First-principles data

| Formula | Space group | Case | Functional | Remark | Highest Γ-point phonon frequency [cm-1] |
|---|---|---|---|---|---|
| CaMgAgAuCd | C222₁ | - | PET-OMAD-S (machine-learned potential) | without LO-TO splitting | 242 |
| Ti₃Ir₂Pt | P4/mmm | ε_biax = -1.2% in the (001) plane | r²SCAN | without LO-TO splitting | 303 |
| NaKZnS2 | P3m1 | - | PBEsol | without LO-TO splitting | 330 |
| SrMgZn₂Ga₂ | P-3m1 | - | PBEsol | without LO-TO splitting | 214 |
| Sr2Ru4Si2AsP | Amm2 | -3% uniaxial strain along [010], other dimensions held | PBEsol | without LO-TO splitting | 407 |
| Hf3TiIr4 | Imm2 | - | MACE-MPA-0 (machine-learned potential) | without LO-TO splitting | 225 |
| NiAs-type AuSn | - | - | SevenNet-l3i5 (machine-learned potential) | without LO-TO splitting | 109 |
| SrMg₂P₂O₈ | P-3 | - | r²SCAN | without LO-TO splitting | 1192 |
| Nb3Te | Pm-3n | - | r²SCAN | without LO-TO splitting | 267 |
| TaW₂VP₄ | C2 | - | PBEsol | without LO-TO splitting | 432 |
| Fr₂AgBiBr₂Cl₄ | I4/mmm | - | r²SCAN | without LO-TO splitting | 249 |
| Ag2HgSiOTe3 | Cm | - | r²SCAN | without LO-TO splitting | 981 |
| chalcopyrite CdSnAs₂ | - | ε_biax = -0.8% in the (110) plane | LDA | without LO-TO splitting | 231 |
| ordered In₀.₂₅Ga₀.₇₅As₀.₇₅Sb₀.₂₅ | Pm | - | optPBE-vdW | without LO-TO splitting | 230 |
| CdLuNO | Pmma | in the unit cell of MgLuNO | r²SCAN+D4 | without LO-TO splitting | 628 |
| ordered Cd₀.₅Zn₀.₅SiAs₂ | I-4 | ε_biax = +1% in the (100) plane | HSE06 | without LO-TO splitting | 395 |